compound; space group; case; theory; remark; result
zinc-blende Si0.5Ge0.5; -; substitutional Ru impurity at the Si site (Ru_Si), an ordered alloy, in its lowest form at each charge; DFT-HSE06; "the same atoms are lower as another defect; not checked against measurements"; "thermodynamic transition level ε(0/-1) relative to the valence band maximum at a hydrostatic volumetric strain of +1.5% 1.065 eV; ε(0/-1) − E_VBM for the lowest-energy orientation under [110] uniaxial stress at -1% strain 0.979 eV; ε(0/-1) − E_VBM for the lowest-energy orientation under [110] uniaxial stress at +1% strain 0.969 eV"
monoclinic HfO2; #14; Al–vacancy complex (Al_Hf–V_O), in its lowest form at each charge; DFT-HSE06; "the supercell may bias an open shell's anisotropy; not checked against measurements"; "thermodynamic transition level ε(+1/0) relative to the valence band maximum at a hydrostatic volumetric strain of +1.5% 4.289 eV; defect level E(+1/0) − Ev, (001) biaxial strain of -2% 4.410 eV; defect level E(+1/0) − Ev, (001) biaxial strain of +2% 4.235 eV; thermodynamic transition level ε(+1/0) relative to the valence band maximum, uniaxial stress along [100] giving -1% strain 4.317 eV; thermodynamic transition level ε(+1/0) relative to the valence band maximum, uniaxial stress along [100] giving +1% strain 4.258 eV"
bixbyite In2O3; -; Al–C complex (Al_In–C_O), in its lowest form at each charge; DFT-HSE06; "it may have changed its form; not checked against measurements"; thermodynamic transition level ε(+4/+2) relative to the valence band maximum at a hydrostatic volumetric strain of +1.5% 2.294 eV
c-Si; -; Al–In complex (Al_Si–In_Si), in its lowest form at each charge; DFT-HSE06; the pair may not be bound; thermodynamic transition level ε(-1/-2) relative to the valence band maximum at a hydrostatic volumetric strain of +1.5% 1.142 eV